{"formula": "a-InGaZnO (In:Ga:Zn = 1:2:1)", "case": "O atom (bonded to 1 In, 1 Ga and 2 Zn; 2.81 Å from the defect) at an O vacancy holding one H (charge +1; as H on metal; the missing O was bonded to 1 In, 1 Ga and 1 Zn; nearest metals Ga at 1.7 Å, Zn at 1.9 Å, In at 2.9 Å, Zn at 3.5 Å and Ga at 3.5 Å)", "xc": "HSE06 on r2SCAN geometries", "remark": "such values missed their lab check; a learned potential made the glass; includes a lasting rearrangement of the glass", "quadrupole coupling C_Q of ¹⁷O [MHz]": 2.81}